First-principles data

Task: estimate the r2SCAN+rVV10 result for a (1 1 0)-oriented CrB₄ surface (space group Immm, no. 71) (slab thickness = 9.6 Å) (remark: doubtful).
Answer: surface energy 2.77 J/m²

Q: What does PET-MAD-S 1.6+D3(BJ) (machine-learned potential) give for a (112̄0)-oriented In₂GaSbAs₂ surface (space group P3m1, no. 156) (slab thickness = 8.8 Å)?
A: The surface energy is 0.68 J/m².

Q: What does r2SCAN meta-GGA give for a (112̄0)-oriented MnZn₄Se₅ surface (space group R3m, no. 160) (slab thickness = 8.2 Å)?
A: The largest single-site spin moment (m_max) is 4.324 μB.

Task: estimate the DFT (PBEsol) result for a (0 1 0)-oriented MgAl₄ surface (space group P1̄, no. 2) (slab thickness = 14.1 Å).
Answer: mean nearest-neighbor separation 2.779 Å, extent of the slab's atomic coordinates along the surface normal 12.88 Å and minimum nearest-neighbour distance 2.687 Å

Task: estimate the DFT (PBEsol) result for a (0 0 1)-oriented Mg₂ZnSi₂ surface (space group P2/c, no. 13) (slab thickness = 16.7 Å).
Answer: vacuum work function 3.70 eV

Task: estimate the HSE06@PBE result for a sheet of MoSeTe (space group P6₃mc, no. 186) (number of layers: 2) (remark: doubtful).
Answer: ionization energy 4.35 eV

Q: What does r2SCAN meta-GGA give for a B dopant on a C site (BC) (next to 2 Mn and 4 Nb) in NbMnC (space group Pnc2, no. 30) (substituted fraction x = 1/8)?
A: The D(E) averaged from about 0.4 eV below to about 0.4 eV above EF is 0.512 states/eV per atom, the spin polarization near EF is 4.76 %, the total spin moment ms of the cell is 16.18 μB and the largest single-site spin moment (m_max) is 2.490 μB.

Q: What does DFT (PBE) give for MgZn2S2Se (space group P3m1)?
A: The theoretical smallest valence-to-conduction band gap at the same k-point is 1.675 eV.

Task: estimate the DFT (PBE) result for HfGeSiN₄ (space group P2₁/m, no. 11).
Answer: cell volume per atom 13.3 Å³/atom

Q: What does DFT (PBEsol) give for a (0 1 0)-oriented ordered Mg₀.₅Zn₀.₅O surface (space group C2/m, no. 12) (slab thickness = 6.0 Å)?
A: The mean nearest-neighbor separation is 1.995 Å, the extent of the slab's atomic coordinates along the surface normal is 4.723 Å and the minimum nearest-neighbour distance is 1.965 Å.

Task: estimate the DFT (PBEsol) result for K₂OsBr₆ (space group Fm3̄m, no. 225).
Answer: lattice parameter a 10.21 Å
Measurements on K2OsBr6 (Fm-3m) find a = 10.32 Å (K2PtCl6 type (J1_1)).

Task: estimate the rev-vdW-DF2 result for a sheet of Sb₂S₃ (space group R3̄m, no. 166) (number of layers: 2).
Answer: theoretical smallest valence-to-conduction band gap at the same k-point 0.519 eV
In experiments on bulk Sb2S3 (Pnma), the smallest direct gap is 1.72 eV (single crystal, optical absorption).

Task: estimate the r2SCAN meta-GGA result for a Mg dopant on a Li site (MgLi) in LiC (space group Immm, no. 71) (1-in-32 doping, with -1% equibiaxial strain parallel to (001)).
Answer: ΔE_sub 1.23 eV

Task: estimate the r2SCAN meta-GGA result for a neutral I vacancy (site 2 of 4) in Cs3La3Si2I4 (space group Cc) (24-atom cell).
Answer: total spin moment ms of the cell 1 μB and largest single-site spin moment (m_max) 0.090 μB

Task: estimate the MACE-MPA-0+D3(BJ) (machine-learned potential) result for a Sb dopant on a Se site (SbSe) in ordered SnS₁.₅Se₀.₅ (space group P3m1, no. 156) (substituted fraction x = 1/4).
Answer: ΔE_sub 1.41 eV

Task: estimate the r2SCAN meta-GGA result for L12 VPt₃.
Answer: net magnetic moment μ 0.34 Bohr magnetons per atom
In the lab, VPt3 (Pm-3m) shows a saturation moment per atom of 0.0253 μB (Cu3Au type, atomically ordered).